Computed values

BaSr4La (Amm2); PBEsol; average DOS within approximately ±0.2 eV of the Fermi level: 1.543 states/eV per atom
Sc2SbS (R-3m, rhombohedral); HSE06; average DOS within approximately ±0.2 eV of the Fermi level: 0.366 states/eV per atom; average electron speed at the Fermi level: 5.878 10⁵ m/s